Simulation summary

r²SCAN+U run on KCr₃O₈ (potassium chromium oxide) (C2/m) finished: formation enthalpy = -2.0 eV/atom
DFT (r2SCAN) run on Ca₃WO₆ (tricalcium tungstate) (R-3) finished: energy above hull (E_hull) = 0.0 meV/atom, energy of cohesion = 6.19 eV/atom, crystal density = 4.79 g/cm^3, energy of formation including the spin-orbit interaction = -3.062 eV/atom [lab value: Ca3WO6 (P21/c): formation enthalpy -2933 kJ/mol (298 K)]